| Crystal | Symmetry | Functional | Result |
|---|---|---|---|
| SrMnRuGe2 | I-4m2 | DFT-r2SCAN | magnetisation μ0M 0.35 T; electron spin polarisation at εF -25 % |
| Ba3SmIr2O9 | P63/mmc | DFT-r2SCAN | average QTAIM atomic volume of Ba 23.1 Å³; average QTAIM atomic volume of Sm 14.3 Å³; average QTAIM atomic volume of Ir 11.2 Å³; average QTAIM atomic volume of O 13.1 Å³ |
| Sc5O | C2/c | DFT-r2SCAN | plasma energy 1.37 eV; rms electron group velocity at EF 1.39 ×10⁵ m/s; ρ·λ 38.9 ×10⁻¹⁶ Ω m²; minimum plasma frequency 1.16 eV; maximum plasma frequency 1.61 eV; ρ × λ (best axis) 29.3 ×10⁻¹⁶ Ω m² |
| CsLiThS3 | Cmcm | r2SCAN+rVV10 | me* 1.00 mₑ |
| C14H12Br2CoO6 | C2/c | r2SCAN+rVV10 | magnetic moment at the Co site 2.57 μB |
| K3AlSb2 | Ibam | DFT-HSE06 | calculated minimum direct band gap 1.60 eV; calculated SOC-corrected band gap 1.54 eV; calculated smallest direct gap including spin–orbit coupling (SOC) 1.54 eV |
| LaNi4In | Cmmm | DFT-r2SCAN | mean Bader charge on lanthanum atoms 1.42 e; mean Bader charge on nickel atoms -0.37 e; mean Bader charge on indium atoms 0.07 e |
| RbK3(TeO3)2 | P-3 | DFT-r2SCAN | heat of formation -1.6 eV per atom |